DFT results

Task: estimate the HSE06 result for interstitial B in Si2CN4 (Aea2) (remark: a lower state may be missing; the host's gap may be too narrow; this method missed its lab check).
Answer: trap level Et − Ev (+3/+1) 1.14 eV, trap depth Ec − Et (+3/+1) 4.67 eV, trap level Et − Ev (+1/0) 2.94 eV, trap depth Ec − Et (+1/0) 2.87 eV, trap level Et − Ev (0/-1) 3.39 eV and trap depth Ec − Et (0/-1) 2.42 eV

Q: What does HSE06 give for a single N-for-O substitution in an amorphous oxide with cation composition In:Ga:Zn = 5:1:3 (oxygen position formerly bound to one zinc (2.10 Å) and three indium atoms (2.10, 2.12, 2.33 Å)) (remark: a learned potential made the glass; not checked against measurements, and a related check on crystals missed; one site in one model)?
A: The trap level Et − Ev (+1/-1) is 1.30 eV.

Q: What does r2SCAN+rVV10 with spin–orbit coupling give for nickel adatom on free-standing single-layer phosphorene (remark: the same atoms are lower as another defect; such values missed their lab check)?
A: The trap level Et − Ev (0/-1) is 1.63 eV, the trap depth Ec − Et (0/-1) is -0.60 eV and the (0/-1) transition level referenced to vacuum is -3.56 eV.

Q: What does HSE06 give for interstitial C in 2H-WSe2 (P63/mmc) (remark: a lower state may be missing; this method missed its lab check)?
A: The trap level Et − Ev (0/-1) is 0.81 eV, the trap depth Ec − Et (0/-1) is 0.70 eV, the trap level Et − Ev (-1/-2) is 1.19 eV and the trap depth Ec − Et (-1/-2) is 0.32 eV.

Q: What does G₀W₀@r2SCAN + r2SCAN relaxation energies give for interstitial C in monoclinic HfO2 (P21/c) (remark: a lower state may be missing; an unsure finite-size correction; the host's gap may be too narrow; not converged with the cell's size; not checked against measurements)?
A: The trap level Et − Ev (+4/+2) is 2.04 eV.

Task: estimate the r2SCAN+rVV10 with spin–orbit coupling result for Na_In defect in a free-standing InSe monolayer (remark: such values missed their lab check).
Answer: trap level Et − Ev (-1/-2) 2.04 eV, trap depth Ec − Et (-1/-2) 0.00 eV and (-1/-2) transition level referenced to vacuum -4.20 eV

Task: estimate the r2SCAN+rVV10 with spin–orbit coupling result for N-for-S substitution in a suspended 2H Janus WSSe monolayer (remark: such values missed their lab check).
Answer: trap level Et − Ev (+1/0) -0.31 eV, trap depth Ec − Et (+1/0) 1.89 eV, (+1/0) transition level referenced to vacuum -5.74 eV, trap level Et − Ev (0/-1) 0.65 eV, trap depth Ec − Et (0/-1) 0.93 eV and (0/-1) transition level referenced to vacuum -4.78 eV

Q: What does r2SCAN give for the Ga_N defect in α-GaN (total magnetic moment 2 μB for q = 0 and 1 μB for q = -1) (remark: this method missed its lab check)?
A: The trap level Et − Ev (0/-1) is 2.07 eV and the trap depth Ec − Et (0/-1) is 0.29 eV.

Task: estimate the r2SCAN result for N on O's site in amorphous In-Ga-Zn oxide (In:Ga:Zn = 3:1:1) (at an O site originally bonded to In at 2.09 Å, In at 2.12 Å, In at 2.15 Å) (remark: a learned potential made the glass; not checked against measurements, and a related check on crystals missed; one site in one model).
Answer: trap level Et − Ev (+1/-1) 0.97 eV

Task: estimate the dielectric-dependent range-separated hybrid r2SCAN result for 2H-MoTe2 (monolayer, free-standing), defect: OH_Te (remark: the same atoms are lower as another defect; such values missed their lab check).
Answer: trap level Et − Ev (+1/0) 1.12 eV, trap depth Ec − Et (+1/0) 0.79 eV, (+1/0) transition level referenced to vacuum -4.28 eV, trap level Et − Ev (0/-1) 1.58 eV, trap depth Ec − Et (0/-1) 0.33 eV and (0/-1) transition level referenced to vacuum -3.82 eV

Task: estimate the DD-RSH-CAM result for the Gd_Zr defect in HfZrO4 (P-1) (ordered alloy) (remark: this method missed its lab check; 4f levels left out).
Answer: trap level Et − Ev (+1/-1) 1.56 eV and trap depth Ec − Et (+1/-1) 4.96 eV

Task: estimate the r2SCAN with HSE06 band edges result for interstitial N in alpha-AlF3 (R-3c) (remark: a lower state may be missing; the guest may have taken a host atom's site; an unsure finite-size correction; the carriers may be the host's own; a charge may not be stable; the host's gap may be too narrow).
Answer: trap level Et − Ev (+3/+1) 1.77 eV and trap depth Ec − Et (+3/+1) 8.75 eV

Task: estimate the r2SCAN+rVV10 result for Ir on Pt's site beside a vacancy of S in free-standing monolayer 1T-PtS2 (remark: such values missed their lab check).
Answer: trap level Et − Ev (+1/0) 0.12 eV, trap depth Ec − Et (+1/0) 1.94 eV, (+1/0) transition level referenced to vacuum -6.55 eV, trap level Et − Ev (0/-1) 1.19 eV, trap depth Ec − Et (0/-1) 0.88 eV and (0/-1) transition level referenced to vacuum -5.49 eV

Q: What does HSE06 give for the H_i defect in alpha-Si3N4 (remark: a lower state may be missing; the host's gap may be too narrow)?
A: The trap level Et − Ev (+1/-1) is 3.69 eV and the trap depth Ec − Et (+1/-1) is 2.44 eV.

Q: What does dielectric-dependent range-separated hybrid r2SCAN give for P-for-S substitution in a suspended 2H Janus MoSSe monolayer (remark: such values missed their lab check)?
A: The trap level Et − Ev (0/-1) is 1.14 eV, the trap depth Ec − Et (0/-1) is 1.45 eV and the (0/-1) transition level referenced to vacuum is -5.20 eV.

Task: estimate the r2SCAN with HSE06 band edges result for B on Zr's site in ZrO2 (P42/nmc) (remark: the host's gap may be too narrow; the carriers probably lie mostly on the host's atoms; this method missed its lab check).
Answer: trap level Et − Ev (+3/-1) 1.62 eV and trap depth Ec − Et (+3/-1) 4.09 eV

Task: estimate the HISS result for Br on O's site in alpha-Al2O3 (R-3c) (net spin 2 μB at charge +3 and 1 μB at charge +2) (remark: one charge is never the lowest (negative U); the spin is unsure; this method missed its lab check).
Answer: trap level Et − Ev (+3/+2) 1.15 eV and trap depth Ec − Et (+3/+2) 8.30 eV

Task: estimate the r2SCAN+rVV10 result for Os_W in free-standing monolayer 2H-WS2 (remark: such values missed their lab check).
Answer: trap level Et − Ev (0/-1) 2.09 eV, trap depth Ec − Et (0/-1) -0.11 eV and (0/-1) transition level referenced to vacuum -3.86 eV

Task: estimate the r2SCAN with HSE06 band edges result for Ni on Ba's site in tetragonal BaTiO3 (P4mm) (remark: the perfect host is probably unstable at 0 K; less sure for a partly filled d or f shell; the host's gap is unsure; this method missed its lab check).
Answer: trap level Et − Ev (+1/0) 1.56 eV, trap depth Ec − Et (+1/0) 1.74 eV, trap level Et − Ev (0/-1) 2.93 eV and trap depth Ec − Et (0/-1) 0.38 eV

Task: estimate the dielectric-dependent range-separated hybrid r2SCAN result for free-standing single layer of 1T-SnS2 with one adsorbed bismuth atom (remark: depends on the cell's size; such values missed their lab check).
Answer: trap level Et − Ev (0/-1) 3.09 eV, trap depth Ec − Et (0/-1) 0.49 eV and (0/-1) transition level referenced to vacuum -4.93 eV

Task: estimate the G₀W₀@r2SCAN + r2SCAN relaxation energies result for the As_i defect in ScAl7N8 (Cm) (ordered alloy) (remark: a lower state may be missing; the guest may have taken a host atom's site; the host's gap may be too narrow; not converged with the cell's size; not checked against measurements).
Answer: trap level Et − Ev (-1/-3) 5.13 eV

Task: estimate the r2SCAN+rVV10 with spin–orbit coupling result for Te on Se's site in free-standing monolayer 1T-ZrSe2 (remark: such values missed their lab check).
Answer: trap level Et − Ev (+2/0) -0.56 eV, trap depth Ec − Et (+2/0) 1.25 eV and (+2/0) transition level referenced to vacuum -6.40 eV

Task: estimate the HSE06 result for N_Mo defect in a free-standing MoSi2N4 monolayer (remark: such values missed their lab check).
Answer: trap level Et − Ev (-1/-2) 2.50 eV, trap depth Ec − Et (-1/-2) -0.22 eV and (-1/-2) transition level referenced to vacuum -3.29 eV

Task: estimate the PBEsol on r2SCAN geometries result for an added copper atom in amorphous SiO2 of low density (ensemble mean over amorphous models, lowest-energy site in each) (remark: not checked against measurements; the glass is a bond-switching model; inside a band).
Answer: trap level Et − Ev (+2/+1) -0.31 eV